With rev-vdW-DF2, we obtain for the band of the rock of CH3 bonded to Si (mixed with the antisymmetric Si-C stretch of CH3 bonded to Si; the 2nd highest in wavenumber of 3 such; 2 modes per cell) at the reacting site before the step O-SiMe3* + Si2Cl6 → O-Si(SiCl3)Cl2* + SiMe3Cl (earlier: SiMe3(NMe2) binds at O-H and loses NMe2 as HNMe2; SiCl3 = trichlorosilyl) on hydroxylated α-cristobalite SiO$_2$(101) (single silanols, 4.9 OH/nm²) (lateral cell size 1.6 nm²) (remark: not checked against measurements) an infrared intensity (per cell, field normal to the surface) of 0.2 km/mol.